Calculated properties

Q: What does optB88-vdW//rev-vdW-DF2 give for the reaction Hf(NH2)Cp2Cl2* → Hf(HCl)Cp2(NH)Cl* on Hf/N-terminated HfN(100) (remark: the same calculation in rev-vdW-DF2 missed its lab check; an adsorbate's ring lies on the surface, and has nearly left its metal; the path's real top is probably higher; only an estimate, as no saddle converged)?
A: The activation barrier relative to the adsorbed reactant is 2.64 eV.

Task: estimate the r2SCAN result for a Ga atom (bonded to 4 O; 3.56 Å from the defect) at an O vacancy with one H 3.2 Å away (charge -1; as H on metal; the missing O was bonded to 3 In and 1 Ga; the metals nearest to the vacant site are Ga at 1.7 Å, In at 1.8 Å, In at 2.5 Å, Ga at 3.6 Å and Ga at 3.7 Å) in amorphous InGaO_x (In/Ga = 1/1) (remark: not checked against measurements; a learned potential made the glass; metals trap two of the electrons, and in HSE06 such forms are almost never as stable as charge +1; without the cell's charged background, about 0.2 eV higher per unit of positive charge; with the core hole its sign may differ).
Answer: initial-state Ga 1s core-level binding energy shift relative to the Ga average in the defect-free film -0.13 eV and Ga 1s binding energy shift without final-state effects, relative to the same atom in the absence of the defect -0.19 eV

Task: estimate the r2SCAN with HSE06 band edges result for a $\mathrm{B_{In}}$ center in InAlP$_2$ in P$\bar{4}$m2.
Answer: sole stable charge state 0.00 e

Task: estimate the r2SCAN result for interstitial H at the Σ3 (111)[1-10] symmetric tilt grain boundary in diamond-cubic Si (charge state -1, single solute atom in a 1.16 nm² boundary cell) (remark: not checked against measurements; no finite-size charge correction).
Answer: impurity segregation energy at the preferred site with respect to an interstitial position in bulk Si (negative = exothermic) -0.19 eV

Q: What does r2SCAN+rVV10 give for a free-standing (101) film of 6 cation layers cut from tetragonal (P42/nmc) ZrO2 (indexed on a 3.6 × 3.6 × 5.2 Å cell, bare, doped with 1 Sn for Zr per 45 Å² cell, dopants in the outermost cation layer) (remark: not checked against measurements; the k-mesh can miss a band edge)?
A: The E$_{vac}$ − E$_{VBM}$ at the surface closest to the dopants is 7.13 eV, the energy from the valence band maximum to the vacuum level at the far face is 7.14 eV, the E$_{vac}$ − E$_{CBM}$ at the surface near the dopants is 3.28 eV, the electron affinity of the far surface is 3.29 eV and the calculated electronic band gap (counting any surface states) is 3.85 eV.

Q: What does r2SCAN give for a Zn atom (bonded to 4 O; 3.74 Å from the defect) at an O vacancy holding one H (charge -1; as H on metal; the missing O was bonded to 1 In and 2 Zn; nearest metals Zn at 1.7 Å, Zn at 1.9 Å, In at 2.1 Å, Zn at 3.3 Å and Zn at 3.5 Å) in amorphous InZnO_x (In/Zn = 1/1) (remark: such values missed their lab check; a learned potential made the glass; it may ionize in a larger cell; metals trap two of the electrons, and in HSE06 such forms are almost never as stable as charge +1)?
A: The C_Q (e²qQ/h) of ⁶⁷Zn is 26.0 MHz and the asymmetry parameter η of the electric field gradient tensor is 0.81.

Task: estimate the r2SCAN result for polar o-HfO$_2$ co-doped on the cation sublattice with Al (6.25%) and W (3.12%) (unstressed, disorder represented by a single Hf$_{29}$Al$_2$WO$_{64}$ quasirandom cell) (remark: not checked against measurements).
Answer: lattice constant a 5.262 Å, unit-cell dimension along the b axis 4.996 Å and unit-cell dimension along the c axis 5.039 Å

Q: What does RPBE//rev-vdW-DF2 give for bromine-assisted abstraction Si$_2$H$_6$* + Br* → SiH$_3$SiH$_2$* + HBr* on Mo(321) precovered with 6.3 Br per nm² (1.11 nm² surface supercell) (remark: not checked against measurements; an adsorbed state may be short-lived; it may split as it lands; the layer rearranges into a higher form than its reference, and a lower one may exist)?
A: The surface reaction energy ΔE, each adsorbate in its own cell is 0.57 eV.

Q: What does ωB97X-D3(BJ) give for gaseous SeH(hmds)⁻ (doublet, anion of: (bis(trimethylsilyl)amido)hydridoselenium)?
A: The ZPE is 6.380 eV.

Task: estimate the HSE06 ΔSCF on r2SCAN+rVV10 geometries result for a Si atom (bonded to 3 O and C) of intact adsorbed SiPh(OMe)3 on surface of dried amorphous SiO$_2$, with exposed Si atoms under strain and 1.4 free OH per square nanometre (at a coverage of 0.69/nm²) (remark: not checked against measurements; one small patch, and a learned potential made the glass; the surface is metastable, as it has a lower form; at best metastable, as a reacted form is lower).
Answer: Si 2p3/2 XPS binding-energy shift relative to Si bonded to 3 O and C in gas-phase PTMS (phenyltrimethoxysilane) 1.49 eV

Task: estimate the HSE06 result for Zr on Al's site in GaAlSb2 in P-4m2 (an ordered alloy).
Answer: nearest-neighbour distance d$_{NN}$ of Zr (neighbour: Sb), charge +1 2.79 Å and Zr displacement from the ideal lattice site, charge state +1 0.05 Å

Task: estimate the r2SCAN on PBEsol geometries result for randomly distributed Ru_Ni substitutional defects in NiSi (nickel monosilicide) in Pnma (12% of Ni sites, equivalent to 6.2 per 100 total lattice sites) (remark: a cell changed shape, which a film might not allow).
Answer: rough proportion of the projected density of states (PDOS) at the Fermi energy due to nickel 69 %, rough proportion of the projected density of states (PDOS) at the Fermi energy due to silicon 16 % and rough proportion of the projected density of states (PDOS) at the Fermi energy due to ruthenium 14 %